Computed values

HSE gives Bi2 Ge1 S4 (R-3m, No. 166) a calculated electronic band gap of 1.3 eV.